harmonic transition-state theory on RPBE//rev-vdW-DF2 gives the surface step BH2OC(CF3)(CHC(CF3)(O))* → BHOC(CF3)(CHC(CF3)(O))* + H* on the Ir(100) surface a log10 kb (s⁻¹ per site, unit coverages) at 300 °C of -0.5 and a log₁₀ of the surface reaction probability per collision from the gas phase at 300 °C of -9.0.
harmonic transition-state theory on r2SCAN+rVV10//rev-vdW-DF2 predicts that the reaction H2O2* → 2 OH* on Mo(110) precovered with 3.6 PF3 per nm² (1.12 nm² cell) (remark: the same calculation in rev-vdW-DF2 missed its lab check on clean surfaces' barriers; a lower path, on which other bonds change too, may exist; no saddle, as the path falls straight to the products; may be too fast, as any rise to the separated fragments isn't counted; a reactant or product has no intact minimum) has a log10 kb (s⁻¹ per site, unit coverages) at 300 °C of -37.4.
harmonic transition-state theory on r2SCAN+rVV10//rev-vdW-DF2 predicts that AlH(CH3)2Cl* → AlH(CH3)2* + Cl* on the Al-terminated NiAl(100) surface (remark: the same calculation in rev-vdW-DF2 missed its lab check on barriers) has a log10 kb (s⁻¹ per site, unit coverages) at 300 °C of 8.4.
harmonic transition-state theory on rev-vdW-DF2 predicts that the splitting of surface-bound Si3H8 into surface-bound SiH3SiHSiH3 and H on the Ni/Si-terminated (111) face of NiSi already carrying 2.6 PF3 adsorbates per square nanometer (surface cell area 1.16 nm²) (remark: this method missed its lab check on clean surfaces' barriers) has a log10 kb (s⁻¹ per site, unit coverages) at 300 °C of 0.5.
harmonic transition-state theory on r2SCAN+rVV10//rev-vdW-DF2 gives the reaction SiH3Cl* → SiH2Cl* + H* on Co/Si-terminated CoSi(100) precovered with 1.9 (Cp) per nm² (surface cell area 1.56 nm²) (remark: the same calculation in rev-vdW-DF2 missed its lab check on clean surfaces' barriers; the slab's lower magnetic state isn't used) a log10 kb (s⁻¹ per site, unit coverages) at 300 °C of 6.7 and a log10 of the reactive sticking coefficient at 300 °C, neglecting site blocking by the layer of 0.0.
harmonic transition-state theory on RPBE//rev-vdW-DF2 gives the reaction SiH4* + F* → SiH3* + HF* on Si-terminated Mo3Si(110) precovered with 17.7 F per nm² (surface cell area 1.35 nm²) (remark: the surface itself rearranges; the layer rearranges into a higher form than its reference, and a lower one may exist; only an estimate, as no saddle converged) a log10 kb (s⁻¹ per site, unit coverages) at 300 °C of 2.4.
harmonic transition-state theory on rev-vdW-DF2 gives the splitting of H2* into 2 H* on IrAl(110) terminated by both Al and Ir, with Cl precoverage of 8.8 per nm² (surface cell area 1.02 nm²) (remark: this method missed its lab check on clean surfaces' barriers; the surface itself rearranges; the barrier may be too low, as DFT didn't follow the whole path) a log10 kb (s⁻¹ per site, unit coverages) at 300 °C of -2.2.
harmonic transition-state theory on r2SCAN+rVV10//rev-vdW-DF2 predicts that SiH2(CH3)2(ads) → SiH(CH3)2(ads) + H(ads) on the Pt(111) surface (remark: the same calculation in rev-vdW-DF2 missed its lab check on barriers; it probably has a faster way to split; no saddle was found on the path; a reactant or product has no intact minimum) has a log10 kb (s⁻¹ per site, unit coverages) at 300 °C of -2.1.
harmonic transition-state theory on optB88-vdW//rev-vdW-DF2 gives the reaction Rh(Me-amd)(CO)2* → Rh(CH3NC(CH3)NCH2)(CO)2* + H* on Rh(111) precovered with 23.5 B per nm² (1.57 nm² cell, Me-amd: N,N'-dimethylacetamidinate) (remark: the same calculation in rev-vdW-DF2 missed its lab check on clean surfaces' barriers; the surface itself rearranges; the layer rearranges into a lower form than its reference; an adsorbed state may be short-lived; the layer has a lower arrangement that the search missed; the search may have missed a lower arrangement of the layer) a log10 kb (s⁻¹ per site, unit coverages) at 300 °C of -4.1.
harmonic transition-state theory on RPBE//rev-vdW-DF2 gives the dissociation of adsorbed AlH(CH3)2 into adsorbed AlH(CH3) and CH3 on Al-terminated RuAl(100) with 13.0 preadsorbed F atoms per nm² (surface cell area 1.07 nm²) (remark: a bond is so stretched that an adsorbate may be little more than its pieces; the layer rearranges into a higher form than its reference, and a lower one may exist; the surface itself rearranges; the barrier may be too high, as the path starts above the reactants' lowest state; the saddle has no imaginary mode on a rigid slab; the saddle is mainly another motion than the bond's breaking) a log10 kb (s⁻¹ per site, unit coverages) at 300 °C of -14.5.
harmonic transition-state theory on RPBE//rev-vdW-DF2 predicts that the reaction Al(N(CH3)2)2(iPr-amd)* → Al(N(CH3)2)(iPr-amd)* + N(CH3)2* on Al/Cu-terminated θ-CuAl2(101) (iPr-amd: N,N'-diisopropylacetamidinate) has a log10 kb (s⁻¹ per site, unit coverages) at 300 °C of 2.0 and a log₁₀ of the surface reaction probability per collision from the gas phase at 300 °C of -14.4.
harmonic transition-state theory on optB88-vdW//rev-vdW-DF2 gives the reaction Al(CH3CH(CH2)CH3)2(Cp)* → Al(CH3CH(CH2)CH3)(Cp)* + CH3CH(CH2)CH3* on Al/Cu-terminated η2-CuAl(001) (axes b < c < a) (remark: the same calculation in rev-vdW-DF2 missed its lab check on barriers) a log10 kb (s⁻¹ per site, unit coverages) at 300 °C of 8.7 and a log₁₀ of the surface reaction probability per collision from the gas phase at 300 °C of 0.0.
harmonic transition-state theory on optB88-vdW//rev-vdW-DF2 gives the reaction Ru(EtCp)(dmpd)* → Ru(CH3C(CH)CHC(CH2)CH3)(EtCp)* + H* on Ru(10-15) (dmpd: 2,4-dimethylpentadienyl) (remark: the same calculation in rev-vdW-DF2 missed its lab check on barriers; an adsorbate's ring lies on the surface, and has nearly left its metal) a log10 kb (s⁻¹ per site, unit coverages) at 300 °C of -2.4.
harmonic transition-state theory on r2SCAN+rVV10//rev-vdW-DF2 gives the formation of Hf(CH3)* and CH4* from Hf(CH3)2* and H* on the silicon-terminated HfSi(210) surface (indexed with b < c < a) (remark: the same calculation in rev-vdW-DF2 missed its lab check on barriers; the saddle is only one stage's, and another may be higher; DFT didn't follow the whole path) a log10 kb (s⁻¹ per site, unit coverages) at 300 °C of 9.2.
harmonic transition-state theory on r2SCAN+rVV10//rev-vdW-DF2 gives the reaction SiH2Cl2* → SiH2Cl* + Cl* on Si-terminated CoSi2(111) precovered with 9.0 Cl per nm² (surface cell area 1.12 nm²) (remark: the same calculation in rev-vdW-DF2 missed its lab check on clean surfaces' barriers; the surface itself rearranges; the layer rearranges into a higher form than its reference, and a lower one may exist; the barrier may be too high, as the path starts above the reactants' lowest state; may include a further rebuilding of the surface) a log10 kb (s⁻¹ per site, unit coverages) at 300 °C of -2.7.
harmonic transition-state theory on optB88-vdW//rev-vdW-DF2 predicts that the dissociation of adsorbed SiH2Br to adsorbed SiHBr and H on Sc/Si-terminated ScSi(010) (unit cell with c < a < b) (remark: the same calculation in rev-vdW-DF2 missed its lab check on barriers; the saddle has no imaginary mode on a rigid slab; a lower minimum than the products' lies just after the saddle) has a log10 kb (s⁻¹ per site, unit coverages) at 300 °C of 13.1.